First-principles data

1. alpha-quartz O2Si, Sn_Si-Na_i, defect charge 0, electron spin 1/2, point symmetry ~C1: HSE06 hybrid DFT total spin population on the Na atoms 0.00 electrons, total spin population on the O atoms 0.49 electrons, total spin population on the Si atoms 0.01 electrons, total spin population on the Sn atoms 0.50 electrons
2. bare In0.5Ga0.5As(110), C atom (bonded to O and 2 C; one of 2 alike) of intact adsorbed acetylacetone (enol), coverage 0.69 per nm²: r²SCAN on r²SCAN+rVV10 geometries (remark: the alloy is an ordered stand-in; less sure, as electrons probably drifted into a level that the hole pulls down) C Bader charge (core-hole state, incl. hole charge) -0.51 e, number of electrons gained by the adsorbate on core-hole formation from Bader analysis, which overestimates the charge transfer 0.66